{"compound": "hexagonal BAs", "space_group": "P-6m2", "system": "atomically thin sheet, 1 ML", "method": "HSE06@PBE", "ionization potential [eV]": 5.12}
{"compound": "orthorhombic CrI2", "system": "atomically thin sheet, 2-layer stack", "method": "PBE+U", "largest single-site spin moment (m_max) [μ_B]": 3.808}
{"compound": "B20 CrSi(001)", "system": "9.2 Å thick film", "method": "DFT (LDA)", "N(E) within ~0.2 eV of E_F [states/eV per atom]": 1.001, "near-E_F spin polarization [%]": 5.35, "largest single-site spin moment (m_max) [μ_B]": 1.242}
{"compound": "orthorhombic IrSbS(100)", "space_group": "Pmn2_1", "system": "7.7 Å thick film", "method": "DFT (LDA)", "mean NN distance [Å]": 2.351, "z_max − z_min of the slab's atomic positions [Å]": 5.940, "shortest interatomic distance [Å]": 2.208}